Simulation summary

DFT (LDA) gives Sr substituting for Ba in BaCeI4 (space group C2/c) (1 in 4) (remark: doubtful) a D(E) averaged from about 0.4 eV below to about 0.4 eV above E_F of 1.565 states/eV per atom, a DOS spin polarization near E_F of 40.92 %, a net spin magnetization integrated over the cell of 2.612 μ_B and a max. atomic spin moment m_s of 1.247 μ_B.
DFT-PBEsol gives monoclinic As1 Ga3 N1 P1 (space group Cm) a D(E) averaged from about 0.4 eV below to about 0.4 eV above E_F of 0.036 states/eV per atom.
LAK gives Va_Al[0] (3-fold site) in orthorhombic Al3 Pt1 (space group Cmcm) (32-site supercell) a D(E) averaged from about 0.4 eV below to about 0.4 eV above E_F of 0.297 states/eV per atom.
BEEF-vdW predicts that La_i[0] in monoclinic Bi2 La1 Pd1 (space group C2/m) (32-site supercell) has a D(E) averaged from about 0.4 eV below to about 0.4 eV above E_F of 0.515 states/eV per atom.
HSE12 predicts that a neutral La vacancy in LaNi4Si (space group Cmmm) (36-atom cell) has a D(E) averaged from about 0.4 eV below to about 0.4 eV above E_F of 0.330 states/eV per atom.
BEEF-vdW gives a neutral Pt vacancy (site 4 of 5) in WPt14Pd (space group P4/mmm) (32-atom cell) a D(E) averaged from about 0.4 eV below to about 0.4 eV above E_F of 1.237 states/eV per atom.
DFT (LDA) predicts that Ti_Y (site 2 of 2) in monoclinic Ca1 P4 Y2 Zr1 (space group P2/m) (1 out of 8) has a D(E) averaged from about 0.4 eV below to about 0.4 eV above E_F of 0.191 states/eV per atom.
DFT-PBEsol gives La3NiAl5 (space group P-62m) a D(E) averaged from about 0.4 eV below to about 0.4 eV above E_F of 0.682 states/eV per atom, a Voigt–Reuss–Hill shear modulus of 36.75 GPa, an E_Hill of 93.13 GPa, a single-crystal elastic constant C11 of 97.70 GPa, a single-crystal elastic constant C12 of 47.41 GPa and a single-crystal elastic constant C13 of 51.56 GPa.
DFT-HSE06 gives Va_Al[0] in rhombohedral Al1 Ga1 (space group R-3m) (-1.5% equibiaxial strain in (0001) ∥ cubic {111}, supercell size: 32 atoms) (remark: doubtful) a D(E) averaged from about 0.4 eV below to about 0.4 eV above E_F of 0.294 states/eV per atom.
DFT-PBEsol predicts that cubic Ir1 V7 (space group Im-3m) has a D(E) averaged from about 0.4 eV below to about 0.4 eV above E_F of 1.156 states/eV per atom.
TASK gives Ta2NiAl3 (space group R-3m) a D(E) averaged from about 0.4 eV below to about 0.4 eV above E_F of 0.485 states/eV per atom.
DFT-PBEsol predicts that tetragonal C1 La1 Si2 Ta2 (space group P4/mmm) has a D(E) averaged from about 0.4 eV below to about 0.4 eV above E_F of 0.525 states/eV per atom.
rMS-RPBEl predicts that cubic Nb1 V4 Zr1 (space group F-43m) has a D(E) averaged from about 0.4 eV below to about 0.4 eV above E_F of 1.564 states/eV per atom.
DFT-r2SCAN predicts that cubic Ga3 In1 P4 (space group Pm-3m) has a D(E) averaged from about 0.4 eV below to about 0.4 eV above E_F of 0.431 states/eV per atom.
HSEsol+SOC gives tetragonal Ga1 Rh1 Ta4 (space group I422) a D(E) averaged from about 0.4 eV below to about 0.4 eV above E_F of 0.707 states/eV per atom.
EV93 gives tetragonal Fe2 Ga2 Hf1 Ir2 Ti1 (space group P-4m2) a D(E) averaged from about 0.4 eV below to about 0.4 eV above E_F of 0.319 states/eV per atom.
DFT-PBEsol predicts that Ga_Ge in tetragonal Al2 Ba1 Ge2 (space group I4/mmm) (1 out of 10) has a D(E) averaged from about 0.4 eV below to about 0.4 eV above E_F of 0.295 states/eV per atom.
DFT-HSE06 predicts that Sn_Zn[0] in orthorhombic Nb1 Sn1 Ti1 Zn1 (space group Pmmm) (32-site supercell) has a D(E) averaged from about 0.4 eV below to about 0.4 eV above E_F of 0.356 states/eV per atom.
DFT-r2SCAN predicts that Cu_Zn[0] (site 1 of 2) in tetragonal Ag1 Cu1 Zn2 (space group I-4m2) (36-site supercell) has a D(E) averaged from about 0.4 eV below to about 0.4 eV above E_F of 0.234 states/eV per atom.
N12 predicts that CoNi3Ge2Si2 (space group Amm2) has a D(E) averaged from about 0.4 eV below to about 0.4 eV above E_F of 0.269 states/eV per atom.
DFT-r2SCAN predicts that Pt_Pd (11-fold site) in tetragonal As1 Au1 Pd5 (space group P4/mmm) (1 out of 20) has a D(E) averaged from about 0.4 eV below to about 0.4 eV above E_F of 0.498 states/eV per atom.
DFT-r2SCAN gives BaMoO3 (space group P63/mmc) a D(E) averaged from about 0.4 eV below to about 0.4 eV above E_F of 0.368 states/eV per atom.
OFR2 predicts that Va_Pd[0] (8-fold site) in tetragonal Al3 Cu1 Pd4 (space group P4/mmm) (32-site supercell) has a D(E) averaged from about 0.4 eV below to about 0.4 eV above E_F of 0.338 states/eV per atom.
MS-B86bl gives S substituting for N in La9In3N2 (space group P-3m1) (1 in 4) a D(E) averaged from about 0.4 eV below to about 0.4 eV above E_F of 0.867 states/eV per atom.
AM05 predicts that Co substituting for Zn (12-fold site) in Hf3Zn3N (space group Fd-3m) (1 in 12) has a D(E) averaged from about 0.4 eV below to about 0.4 eV above E_F of 0.584 states/eV per atom.
N12 predicts that trigonal Ag1 Co2 Cu1 (space group P3m1) has a D(E) averaged from about 0.4 eV below to about 0.4 eV above E_F of 0.795 states/eV per atom, a DOS spin polarization near E_F of -55.80 % and a max. atomic spin moment m_s of 1.596 μ_B.
DFT-r2SCAN predicts that monoclinic Co1 Fe1 Ni4 Pt3 (space group Cm) has a D(E) averaged from about 0.4 eV below to about 0.4 eV above E_F of 0.779 states/eV per atom, a DOS spin polarization near E_F of -61.91 %, a Voigt–Reuss–Hill shear modulus of 92.85 GPa, an E_Hill of 244.5 GPa, a max. atomic spin moment m_s of 3.273 μ_B and a mixing energy relative to Co2Pt3Ni4 and Fe2Pt3Ni4 in the C2/m structure of -10.03 meV atom⁻¹.
DFT (LDA) gives tetragonal Ag4 Al3 (space group I4mm) a D(E) averaged from about 0.4 eV below to about 0.4 eV above E_F of 0.332 states/eV per atom.
DFT-PBEsol gives tetragonal Cu1 Mo1 Ti2 (space group P4/mmm) a D(E) averaged from about 0.4 eV below to about 0.4 eV above E_F of 0.955 states/eV per atom.
r²SCAN+D3(BJ) predicts that Bi_S in rhombohedral C1 S2 V2 (space group R-3m) (1 out of 14) has a D(E) averaged from about 0.4 eV below to about 0.4 eV above E_F of 0.385 states/eV per atom.
DFT-PBEsol predicts that Pb substituting for Nb in HfNb2Mo8 (space group C2/m) (16.7% Pb) has a D(E) averaged from about 0.4 eV below to about 0.4 eV above E_F of 0.619 states/eV per atom.
DFT-PBEsol predicts that Va_Mo[0] (site 2 of 3) in orthorhombic Al10 Cu1 Mo4 Ni1 (space group Pmmm) (32-site supercell) has a D(E) averaged from about 0.4 eV below to about 0.4 eV above E_F of 0.406 states/eV per atom.